DFT results

[r²SCAN] Al₃Ca₄Cu₂ (space group C2/m): bulk modulus = 36 GPa
[r²SCAN+U] Mn₂O₆Pt (space group P321): bulk modulus = 225 GPa
[r²SCAN] Ca2LaAu2 (space group P4/mbm): bulk modulus = 49 GPa
[r²SCAN] ordered Mn₂Ga₀.₅Al₀.₅ (space group P1̄): bulk modulus = 84 GPa
[r²SCAN] B2 CdY: bulk modulus = 62 GPa
[r²SCAN] AlCuGa (space group F4̄3m): bulk modulus = 106 GPa
[r²SCAN] Cu₃IrMg₄ (space group P4/mmm): bulk modulus = 93 GPa
[r²SCAN+rVV10] AgBi₂Se₅Sn (space group Cmc2₁): bulk modulus = 37 GPa
[r²SCAN] CaPdTe (space group P6₃mc): bulk modulus = 58 GPa
[r²SCAN] ordered Zr₁.₅Ti₀.₅In (space group Cmmm): bulk modulus = 99 GPa
[r²SCAN] Al₃IrLa (space group I4mm): bulk modulus = 96 GPa
[r²SCAN] CaPd4Au8 (space group I4/mmm): bulk modulus = 127 GPa